Simulation summary

We ran QSGW on SrPbTeO6 [P312] (at the lattice parameters of SrSnTeO6) and found that its theoretical minimum direct band gap is 5.554 eV. We ran HSE06 on PbSr2RhO5 [Immm] and found that its theoretical E_gap is 0.00 eV. When C10H4Bi2S2 [P21/c] (+1% biaxial strain in the (001) plane) is calculated with HSE06+D3(BJ) (remark: doubtful), the theoretical minimum direct band gap is 0.734 eV. We ran HSE06 on Hf2NbNi4Ge4 [Immm] and found that its E_f is -0.64 eV atom⁻¹. When Ag3Te6BrCl2 [P1] (under 1.5 GPa) is calculated with HSE06 (remark: doubtful: the average over energy may be far from the value at the Fermi level itself, and can even change the other way), the average DOS within approximately ±0.4 eV of the Fermi level is 0.190 states/eV per atom. When triiron tetraselenide (Fe3Se4) [Fd-3m] is calculated with r2SCAN (remark: not the ground state), the average DOS within approximately ±0.4 eV of the Fermi level is 0.981 states/eV per atom and the spin polarization near EF is -24.09 %. We ran PBEsol on Ga5Al3N8 [Amm2] and found that its electron effective mass m* is 0.22 m0. When NdPd2Sn2 [I4/mmm] is calculated with PBEsol (remark: doubtful: the cell may not be fully relaxed), the lattice parameter a is 4.539 Å. When Cs2AuAs [Cmcm] (at the lattice parameters of Cs2AuSb) is calculated with r2SCAN+D3(BJ), the electron effective mass m* is 0.30 m0. We ran PET-OMat-S (machine-learned potential) on In4GaSb5 [R-3m] and found that its average volume per atom is 28.0 Å³ per atom. When Pb3AsO4F3 [P1] is calculated with SevenNet-0 (machine-learned potential) (remark: without LO-TO splitting), the highest-frequency Γ mode without LO–TO splitting is 780 1/cm. We ran HSE06 on K3VTe4 [I-43m] and found that its E_f is -0.82 eV atom⁻¹. When diplatinum silicide (Pt2Si) [Fm-3m] is calculated with optB86b-vdW, the E_f is -0.65 eV atom⁻¹. Experiment gives Pt2Si (I4/mmm) a formation enthalpy of -213 kJ/mol, or -0.737 eV/atom (298 K). We ran r2SCAN on Sc6Ru3Au2 [Immm] and found that its calculated density is 7.901 g/cm^3, its ⟨dNN⟩ is 2.784 Å, its lattice parameter a is 4.605 Å, its cell parameter along the b axis is 6.427 Å, its unit-cell edge length c is 13.73 Å and its mean distance between the gold site and the 14 closest atoms is 3.005 Å. We ran PBEsol on Ta2Pd4Ag3 [C2/m] and found that its mean distance between the silver site and the 12 closest atoms is 2.809 Å. When VHf4S4Se6 [P3m1] is calculated with rev-vdW-DF2, the E_f is -1.29 eV atom⁻¹.